{"formula": "monoclinic BaP3", "sg": "No. 14", "xc": "r²SCAN+rVV10", "magnetic moment [Bohr magnetons per atom]": 0.00}
{"formula": "orthorhombic TbY2Ni", "sg": "No. 62", "xc": "r2SCAN meta-GGA", "remark": "4f moments left out", "magnetic moment [Bohr magnetons per atom]": 0.17}
{"formula": "tetragonal Ag6MgS4", "sg": "No. 137", "xc": "r2SCAN meta-GGA", "magnetic moment [Bohr magnetons per atom]": 0.00}
{"formula": "rhombohedral GdBiTe3", "sg": "No. 166", "xc": "r²SCAN+rVV10", "magnetic moment [Bohr magnetons per atom]": 0.00}
{"formula": "rhombohedral GaAlSb2", "sg": "No. 160", "xc": "GGA-PBEsol", "magnetic moment [Bohr magnetons per atom]": 0.00}
{"formula": "orthorhombic Sc3As2Se", "sg": "No. 71", "xc": "r²SCAN+rVV10", "magnetic moment [Bohr magnetons per atom]": 0.00}
{"formula": "L11 PdAg", "sg": "R-3m", "xc": "r2SCAN meta-GGA", "magnetic moment [Bohr magnetons per atom]": 0.00}
{"formula": "orthorhombic CaHf4N6", "sg": "No. 63", "xc": "r2SCAN meta-GGA", "magnetic moment [Bohr magnetons per atom]": 0.00}
{"formula": "orthorhombic Nd3NS3", "sg": "No. 62", "xc": "HSE06 hybrid DFT", "remark": "4f moments left out", "magnetic moment [Bohr magnetons per atom]": 0.00}
{"formula": "triclinic ZnGa7Al8Sb16", "sg": "No. 1", "xc": "HSEsol", "magnetic moment [Bohr magnetons per atom]": 0.00}
{"formula": "Al2MoO6", "sg": "P42/mnm", "xc": "r2SCAN meta-GGA", "magnetic moment [Bohr magnetons per atom]": 0.00}
{"formula": "triclinic Y24Cu7MoO48", "sg": "No. 1", "xc": "r²SCAN+U", "remark": "the magnetic order is undecided", "magnetic moment [Bohr magnetons per atom]": 0.04}
{"formula": "orthorhombic Pt15OsSe16", "sg": "No. 42", "xc": "r2SCAN meta-GGA", "magnetic moment [Bohr magnetons per atom]": 0.00}
{"formula": "orthorhombic LiCo2Ni5", "sg": "No. 42", "xc": "r2SCAN meta-GGA", "magnetic moment [Bohr magnetons per atom]": 0.88}
{"formula": "monoclinic Y5Pt2", "sg": "No. 15", "xc": "r2SCAN meta-GGA", "magnetic moment [Bohr magnetons per atom]": 0.00}
{"formula": "trigonal CdSb4Te7", "sg": "No. 164", "xc": "HSE06+D3", "magnetic moment [Bohr magnetons per atom]": 0.00}
{"formula": "YZn2FeTi2(PO4)6", "sg": "R3", "xc": "r²SCAN+U", "remark": "the magnetic order is undecided", "magnetic moment [Bohr magnetons per atom]": 0.14}
{"formula": "monoclinic Ca12BiFe4Al3Zr8Si4O48", "sg": "No. 5", "xc": "r²SCAN+U", "magnetic moment [Bohr magnetons per atom]": 0.00}
{"formula": "monoclinic Zn8Ta7O24(PO4)", "sg": "No. 8", "xc": "r²SCANh", "magnetic moment [Bohr magnetons per atom]": 0.00}
{"formula": "cubic CoPtBe2", "sg": "No. 225", "xc": "r2SCAN meta-GGA", "magnetic moment [Bohr magnetons per atom]": 0.00}
{"formula": "orthorhombic HfNi3", "sg": "No. 59", "xc": "r²SCAN+rVV10", "magnetic moment [Bohr magnetons per atom]": 0.00}
{"formula": "orthorhombic Ag2GeSeS2", "sg": "No. 36", "xc": "r2SCAN meta-GGA", "magnetic moment [Bohr magnetons per atom]": 0.00}
{"formula": "Zr2Se2S", "sg": "C2/m", "xc": "r²SCAN+rVV10", "magnetic moment [Bohr magnetons per atom]": 0.00}
{"formula": "monoclinic Ba2SrMoO6", "sg": "No. 14", "xc": "r2SCAN meta-GGA", "magnetic moment [Bohr magnetons per atom]": 0.00}